Computed values

| formula | space group | system | theory | remark | result |
|---|---|---|---|---|---|
| wurtzite gallium(III) nitride | - | Ca–Ge defect pair (Ca_Ga–Ge_Ga) | r²SCAN | - | E_bind (Ca_Ga⁰ + Ge_Ga⁺ -> (Ca_Ga-Ge_Ga)⁺, energy released on pairing) 0.24 eV; E_bind (Ca_Ga⁻ + Ge_Ga⁺ -> (Ca_Ga-Ge_Ga)⁰, energy released on pairing) 0.54 eV |
| β-trisilicon tetranitride | P6₃/m | O–vacancy defect pair (O_N–V_N) | HSE | O_N–v_N(-2) has rearranged away from the named sites; the host may rearrange around O_N(-1) | E_bind (O_N⁻ + V_N⁻ -> (O_N-V_N)²⁻, energy released on pairing) 1.08 eV |
| magnesia | Fm-3m | F–Na defect pair (F_O–Na_Mg) | HSE | - | E_bind (Fermi energy at the valence band edge, energy released on pairing) 0.49 eV; E_bind (Fermi energy at mid-gap, energy released on pairing) 0.78 eV; E_bind (Fermi energy at the conduction band edge, energy released on pairing) 0.78 eV; E_bind (neutral pair from neutral constituents, energy released on pairing) 7.04 eV |
| monoclinic hafnium dioxide | P2₁/c | Mg–H defect pair (Mg_Hf–Hᵢ) | PBE0 | the host may rearrange around Mg_Hf–H_i(+1) | E_bind (Mg_Hf⁰ + Hᵢ⁺ -> (Mg_Hf-Hᵢ)⁺, energy released on pairing) 0.47 eV |